Computed values

LAK gives H4NiO2F2 (#12) a magnetic moment of 0.22 μB per atom.
DFT (r2SCAN) gives BaSrZr2O6 (Pmma) (Pmma order with 67% unlike pairs) a mass per unit volume of 5.787 g/cm³, a mean NN distance of 2.208 Å, a lattice parameter a of 8.295 Å, a unit cell dimension b of 5.891 Å and a cell parameter along the c axis of 5.912 Å.